Calculations on (cyclopentadienyl)tris(dimethylamido)hafnium adsorbed on a full inhibitor layer of 1,2,4-triazole (bound by triazole + OH* → C2H2N3* + H2O; 3.4 per nm²), less one molecule per cell, on a-SiO2 (4.1 OH/nm²) (1.45 nm² cell) with transition-state theory on r2SCAN+rVV10 (remark: not checked against measurements; one patch of a glass that a learned potential made; the slab has a lower form; with estimated vibrations) yield an Arrhenius activation energy Ea,des for desorption of the intact molecule, T = 250 °C of 0.82 eV, a log10(A_des / s⁻¹) for molecular desorption at 250 °C of 19.1, a decadic logarithm of the molecular desorption rate constant in s⁻¹ at 150 °C of 9.4, a decadic logarithm of the molecular desorption rate constant in s⁻¹ at 250 °C of 11.3 and a decadic logarithm of the molecular desorption rate constant in s⁻¹ at 350 °C of 12.5.